DFT results

Calculations on a neutral N interstitial in FeNiB2 [C2/m] (24-atom cell, from the pure elements) with r2SCAN (remark: doubtful: it includes the strain energy of another functional's geometry) yield an energy of formation of 4.36 eV.
With PBEsol, we obtain for Ta2NbCN2 [Amm2] a theoretical electronic band gap of 0.00 eV.